Computed values

compound; case; theory; remark; greatest recoil energy of any of the slab's F atoms [eV]
fluorinated monoclinic HfO2(-111) at a coverage of 18.3 F nm⁻²; one impact of a neutral 25 eV Cl atom, θ = 0°, impact point 0.1 Å from the uppermost Hf atom, impact parameter 0.54 Å to an F at +1.8 Å and 0.10 Å to an Hf at 0 Å relative to the top, Ts = 0 K; r2SCAN molecular dynamics; one trajectory, not a mean; 14.11